{"compound": "Sr2ZnTeS5", "space_group": "Cmc21", "method": "r²SCAN shifted to the HSE06 gap", "refractive index at long wavelengths": 2.88, "electronic permittivity": 8.28, "refractive index at 589 nm": 3.47, "birefringence at long wavelengths": 0.345, "birefringence at 589 nm": 0.908, "onset of direct absorption at 1 per μm [eV]": 1.67}
{"compound": "Mn7Si3O14", "space_group": "P21", "method": "r²SCAN+U shifted to the HSE06 gap", "refractive index at long wavelengths": 1.93, "electronic permittivity": 3.72, "refractive index at 589 nm": 2.08, "birefringence at long wavelengths": 0.047, "birefringence at 589 nm": 0.121, "onset of direct absorption at 1 per μm [eV]": 2.35}
{"compound": "(C6H8N4)I2", "space_group": "C2/m", "method": "r²SCAN+rVV10 shifted to the HSE06 gap", "refractive index at long wavelengths": 1.88, "electronic permittivity": 3.54, "refractive index at 589 nm": 1.94, "birefringence at long wavelengths": 0.276, "birefringence at 589 nm": 0.310, "Abbe number": 22}
{"compound": "ScIn(PO4)2", "space_group": "I-4m2", "method": "r²SCAN shifted to the HSE06 gap", "refractive index at long wavelengths": 1.79, "electronic permittivity": 3.21, "refractive index at 589 nm": 1.81, "birefringence at long wavelengths": 0.077, "birefringence at 589 nm": 0.080, "Abbe number": 57}
{"compound": "K3Ce2NpSe6", "space_group": "C2/m", "method": "r²SCAN+rVV10 shifted to the HSE06 gap", "refractive index at long wavelengths": 2.21, "electronic permittivity": 4.89, "refractive index at 589 nm": 2.36, "birefringence at long wavelengths": 0.192, "birefringence at 589 nm": 0.293, "onset of direct absorption at 1 per μm [eV]": 2.35}
{"compound": "CsRbTeSe", "space_group": "P3m1", "method": "r²SCAN+rVV10 shifted to the HSE06 gap", "refractive index at long wavelengths": 1.99, "electronic permittivity": 3.96, "refractive index at 589 nm": 2.11, "birefringence at long wavelengths": 0.407, "birefringence at 589 nm": 0.548, "onset of direct absorption at 1 per μm [eV]": 3.37}
{"compound": "AgTaF6", "space_group": "C2/m", "method": "r²SCAN shifted to the HSE06 gap", "refractive index at long wavelengths": 1.53, "electronic permittivity": 2.35, "refractive index at 589 nm": 1.55, "birefringence at long wavelengths": 0.018, "birefringence at 589 nm": 0.019, "Abbe number": 53}
{"compound": "BaSnTe2", "space_group": "P4/mmm", "method": "r²SCAN+rVV10 shifted to the HSE06 gap", "refractive index at long wavelengths": 3.96, "electronic permittivity": 15.7, "refractive index at 589 nm": 3.95, "birefringence at long wavelengths": 0.152, "birefringence at 589 nm": 0.529, "onset of direct absorption at 1 per μm [eV]": 1.10}
{"compound": "chalcopyrite BeSiP2", "method": "r²SCAN shifted to the HSE06 gap", "refractive index at long wavelengths": 2.91, "electronic permittivity": 8.45, "refractive index at 589 nm": 3.11, "birefringence at long wavelengths": 0.004, "birefringence at 589 nm": 0.009, "onset of direct absorption at 1 per μm [eV]": 3.16}
{"compound": "Rb4CePm3S8", "space_group": "R-3m", "method": "r²SCAN+rVV10 shifted to the HSE06 gap", "refractive index at long wavelengths": 2.00, "electronic permittivity": 4.00, "refractive index at 589 nm": 2.05, "birefringence at long wavelengths": 0.083, "birefringence at 589 nm": 0.095, "Abbe number": 26}
{"compound": "NiMoF6", "space_group": "R-3", "method": "r²SCAN+U shifted to the HSE06 gap", "refractive index at long wavelengths": 1.65, "electronic permittivity": 2.73, "refractive index at 589 nm": 1.69, "birefringence at long wavelengths": 0.021, "birefringence at 589 nm": 0.027, "onset of direct absorption at 1 per μm [eV]": 2.47}
{"compound": "YBrF2", "space_group": "R-3m", "method": "r²SCAN+rVV10 shifted to the HSE06 gap", "refractive index at long wavelengths": 1.81, "electronic permittivity": 3.27, "refractive index at 589 nm": 1.84, "birefringence at long wavelengths": 0.008, "birefringence at 589 nm": 0.009, "Abbe number": 41}
{"compound": "CaMgTe2", "space_group": "R-3m", "method": "r²SCAN+rVV10 shifted to the HSE06 gap", "refractive index at long wavelengths": 2.61, "electronic permittivity": 6.83, "refractive index at 589 nm": 2.83, "birefringence at long wavelengths": 0.015, "birefringence at 589 nm": 0.025, "onset of direct absorption at 1 per μm [eV]": 3.31}
{"compound": "Sc4TiO4Se4", "space_group": "C2/m", "method": "r²SCAN shifted to the HSE06 gap", "refractive index at long wavelengths": 3.37, "electronic permittivity": 11.3, "refractive index at 589 nm": 3.01, "birefringence at long wavelengths": 1.589, "birefringence at 589 nm": 0.514, "onset of direct absorption at 1 per μm [eV]": 0.79}
{"compound": "Bi6SnTe10", "space_group": "R-3m", "method": "r²SCAN+rVV10 shifted to the HSE06 gap", "refractive index at long wavelengths": 5.19, "electronic permittivity": 27.0, "refractive index at 589 nm": 6.75, "birefringence at long wavelengths": 0.243, "birefringence at 589 nm": 0.134, "onset of direct absorption at 1 per μm [eV]": 1.01}
{"compound": "CsCu3Zn2V2O10Cl", "space_group": "C2", "method": "r²SCAN shifted to the HSE06 gap", "refractive index at long wavelengths": 1.95, "electronic permittivity": 3.79, "refractive index at 589 nm": 2.02, "birefringence at long wavelengths": 0.009, "birefringence at 589 nm": 0.035, "Abbe number": 16}
{"compound": "C2H12F6N2Si", "space_group": "C2/c", "method": "r²SCAN+rVV10 shifted to the HSE06 gap", "refractive index at long wavelengths": 1.39, "electronic permittivity": 1.93, "refractive index at 589 nm": 1.40, "birefringence at long wavelengths": 0.007, "birefringence at 589 nm": 0.007, "Abbe number": 110}
{"compound": "(C4H6O2N2)(C4H4O4)", "space_group": "P-1", "method": "r²SCAN+rVV10 shifted to the HSE06 gap", "refractive index at long wavelengths": 1.68, "electronic permittivity": 2.82, "refractive index at 589 nm": 1.71, "birefringence at long wavelengths": 0.404, "birefringence at 589 nm": 0.441, "Abbe number": 32}
{"compound": "NaLiZnH4", "space_group": "Cmcm", "method": "r²SCAN shifted to the HSE06 gap", "refractive index at long wavelengths": 1.78, "electronic permittivity": 3.18, "refractive index at 589 nm": 1.83, "birefringence at long wavelengths": 0.018, "birefringence at 589 nm": 0.022, "Abbe number": 22}
{"compound": "CH3EuO7S", "space_group": "P41", "method": "r²SCAN+rVV10 shifted to the HSE06 gap", "refractive index at long wavelengths": 1.75, "electronic permittivity": 3.05, "refractive index at 589 nm": 1.86, "birefringence at long wavelengths": 0.045, "birefringence at 589 nm": 0.062, "Abbe number": 4.4}
{"compound": "La2CuAlSe5", "space_group": "Cmc21", "method": "r²SCAN shifted to the HSE06 gap", "refractive index at long wavelengths": 2.83, "electronic permittivity": 8.00, "refractive index at 589 nm": 3.25, "birefringence at long wavelengths": 0.034, "birefringence at 589 nm": 0.203, "onset of direct absorption at 1 per μm [eV]": 1.96}
{"compound": "C12H8CaN2O6", "space_group": "P21/c", "method": "r²SCAN+rVV10 shifted to the HSE06 gap", "refractive index at long wavelengths": 1.86, "electronic permittivity": 3.44, "refractive index at 589 nm": 1.93, "birefringence at long wavelengths": 0.545, "birefringence at 589 nm": 0.646, "Abbe number": 15}
{"compound": "SrPbAc2O6", "space_group": "R3", "method": "r²SCAN shifted to the HSE06 gap", "refractive index at long wavelengths": 2.02, "electronic permittivity": 4.08, "refractive index at 589 nm": 2.08, "birefringence at long wavelengths": 0.039, "birefringence at 589 nm": 0.044, "Abbe number": 23}
{"compound": "MgNpS3", "space_group": "P21/m", "method": "r²SCAN shifted to the HSE06 gap", "refractive index at long wavelengths": 2.95, "electronic permittivity": 8.69, "refractive index at 589 nm": 2.83, "birefringence at long wavelengths": 0.423, "birefringence at 589 nm": 0.495, "onset of direct absorption at 1 per μm [eV]": 1.24}